At the transition-state theory on ωB97M-V//r2SCAN+rVV10 level, the reaction H2(g) + Cl* → H* + HCl(g) (exchange with a surface group; the two bonds swap partners) at a surface Si atom on Cl-terminated Si0.75Ge0.25(001)-(2×1), pseudomorphically strained to Si (−1.0%) (periodic surface cell, 2.36 nm²) (remark: not checked against measurements; one random arrangement of the alloy) shows a base-10 logarithm of the per-site rate (s⁻¹, per free site) of barrier crossing from the gas at 1 Torr and 400 °C of -11.4, a base-10 logarithm of the per-site rate (s⁻¹, per free site) of barrier crossing from the gas at 1 Torr and 600 °C of -7.8, a base-10 logarithm of the per-site rate (s⁻¹, per free site) of barrier crossing from the gas at 1 Torr and 800 °C of -5.5 and a base-10 logarithm of the per-site rate (s⁻¹, per free site) of barrier crossing from the gas at 1 Torr and 1000 °C of -3.9.
According to ωB97X-D3(BJ), gaseous Zn(OH)⁺ (singlet, cation of: hydroxozinc) has a distance between Zn and O of 1.751 Å.
According to HSE06 (partly with r2SCAN force constants) + T-matrix and Boltzmann transport, Cd on the Si site (Cd_{Si}) in 4H-SiC (4H polytype, Si(h) site, q = -2, no phonon-carrier scattering, defect concentration 1×10²⁰ cm⁻³) (remark: the same calculation in r2SCAN missed its lab check on dopants that give free carriers; the defect's scattering is probably a little low; from a small supercell, whose images affect the defect strongly) has a phonon thermal conductivity normal to the c-axis at 300 K of 176 W/(m·K) and a lattice thermal conductivity along the c axis at 300 K of 153 W/(m·K).
According to RPBE//rev-vdW-DF2, the reaction Rh(acac)(cod)(g) + 24 H2O(g) → Rh(s) + 13 CO2(g) + 67/2 H2(g) (acac: acetylacetonate, cod: 1,5-cyclooctadiene) (remark: this method missed its lab check, putting depositions too far uphill) has an E_elec(products) − E_elec(reactants) of 10.58 eV, a Gibbs free energy of reaction at 200 °C and 1 bar partial pressure of each gas of -6.85 eV, a Gibbs free energy of reaction at 300 °C and 1 bar partial pressure of each gas of -9.23 eV and a Gibbs free energy of reaction at 400 °C and 1 bar partial pressure of each gas of -11.69 eV.
According to RPBE, a single magnesium atom on the (111) face of copper (unreacted on the surface) (remark: the same calculation in r2SCAN+rVV10 missed its lab check) has an energy gain on adsorption of an isolated atom, E(slab) + E(free atom) − E(adatom/slab) of 1.35 eV.
According to a collision-limit estimate on r2SCAN-D4//PBE0-D3(BJ), the gas-phase reaction SbCl → Sb + Cl (remark: not checked against measurements) has a common logarithm of an upper bound on the high-pressure-limit rate constant in s⁻¹ at 200 °C of -19.9, a common logarithm of an upper bound on the high-pressure-limit rate constant in s⁻¹ at 300 °C of -13.9 and a common logarithm of an upper bound on the high-pressure-limit rate constant in s⁻¹ at 400 °C of -9.6.
According to transition-state theory on rev-vdW-DF2//r2SCAN+rVV10, the reaction N-H* + MoCl5 → N-MoCl4* + HCl at a full inhibitor layer of pivalic acid (bound by tBuCOOH + NH2* → C5H9O2* + NH3; 3.4 per nm²), less one molecule per cell, on amorphous Si3N4 with 4.3 NH2 and 4.3 NH per 100 Å² of surface (in-plane cell area 1.16 nm², pressure of the gas 10 Pa) (remark: not checked against measurements; from a constrained structure, not a true saddle; its edge-sharing tetrahedra may be unusually reactive; one patch of a glass that a learned potential made; the slab has a lower form; the true top may be higher; with estimated vibrations) has a log10 of the net rate per site in s⁻¹ at 250 °C, ignoring competing reactions of 0.9, a log10 of the net rate per site in s⁻¹ at 400 °C, ignoring competing reactions of 1.0 and a log10 of the net rate per site in s⁻¹ at 550 °C, ignoring competing reactions of 0.8.
According to r2SCAN+rVV10, one CO molecule in organosilicate glass (SiCOH) with CH3/Si = 1/3 (Si30C10O55H30 model) (transition-state structure in one cell's limiting constriction, whose centre lies 1.78 Å from the nearest atom of the undistorted network, shortest contact 2.46 Å from guest O to host H) (remark: the glass is a bond-switching model; the gas only turns or shifts at the saddle; the top is approximate, as no saddle converged) has a total Bader charge of the molecule of -0.01 e, a guest molecule bond length of 1.137 Å, a Δr_max of the host atoms of 1.56 Å and a glass strain energy of 0.11 eV.
At the r2SCAN level, an O atom (bonded to 4 In; 2.35 Å from the defect) at interstitial H (charge -1; as H on metal; nearest metals In at 1.8 Å, In at 2.0 Å, In at 2.8 Å, In at 3.0 Å and In at 3.4 Å) in amorphous InGaZnO_x (In/Ga/Zn molar ratio 3/1/2) (remark: such values missed their lab check; a learned potential made the glass; usually not the lowest form at this charge; includes a lasting rearrangement of the glass) shows a ¹⁷O quadrupolar coupling constant C_Q of 0.16 MHz and a quadrupolar asymmetry parameter η_Q of 0.88.
At the r2SCAN level, an As-on-Al antisite defect (As_{Al}) in zinc-blende AlAs [F-43m, no. 216] (charge 0, atom: As with 4 As at 2.59 to 2.61 Å, part of the defect) shows a ground-state q_Bader(As) of 0.24 e and an As Bader charge variation ΔQ with respect to the perfect lattice of 2.23 e.
At the ωB97M(2)//PBE0-D3(BJ) level, the gas-phase reaction In(acac)3 → In(acac)2 + acac (acac: acetylacetonato) (remark: not checked against measurements) shows a ΔH_diss(298 K) of the bond of 378.1 kJ mol⁻¹.
According to non-spin-polarized r2SCAN+rVV10//rev-vdW-DF2, the surface reaction CH3C(a) → CH2C(a) + H(a) over ZrSi2(021) (remark: the same calculation in rev-vdW-DF2 missed its lab check; these minima needn't be the lowest) has an intrinsic forward barrier from the minimum immediately before the transition state of 0.234 eV and a barrier of the reverse reaction from the nearest minimum on the product side of the transition state of 0.324 eV.